Calculated properties

| compound | space group | system | method | EA [eV] |
|---|---|---|---|---|
| Na2ZnV2O7 | P-421m | (101) surface, ending in O (out of 3 O) over Na, 2 O (out of 3 O) and V, from the bulk band edges | r2SCAN meta-GGA | 3.65 |